the RPA on parting layers (on PBE's orbitals, with r²SCAN+rVV10's spacing and relaxation) predicts that LiClO4 (I-42m, No. 121) has an exfoliation energy in the random phase approximation of 12.1 meV Å⁻².